## TiZrGe2O8 (I-4)
DFT-LDA results
E_mix (ref. ZrGeO4 and TiGeO4, both I41/a): 16.50 meV/atom